Calculated properties

An O atom (bonded to 1 In, 1 Ga and 2 Zn; 3.36 Å from the defect) at interstitial H (charge +1; as a hydroxyl; nearest metals Ga at 2.4 Å, Ga at 2.5 Å, Zn at 2.7 Å, Ga at 3.0 Å and Ga at 3.1 Å) in InGaZnO₄ with an amorphous structure was studied in r²SCAN (remark: such values missed their lab check; a learned potential made the glass), where its ¹⁷O NMR quadrupolar coupling parameter C_Q equals -1.56 MHz and its quadrupolar asymmetry equals 0.37.
An O atom (bonded to 1 In and 3 Zn; 3.10 Å from the defect) at an O vacancy holding one H (charge +1; as H on metal; the missing O was bonded to 1 In and 3 Zn; nearest metals Zn at 1.9 Å, In at 1.9 Å, Zn at 2.1 Å, Zn at 2.6 Å and Zn at 3.3 Å) in In-Zn-O in the amorphous phase (In:Zn at. ratio 1:1) was studied in r²SCAN (remark: such values missed their lab check; a learned potential made the glass), where its ¹⁷O NMR quadrupolar coupling parameter C_Q equals -1.36 MHz and its quadrupolar asymmetry equals 0.22.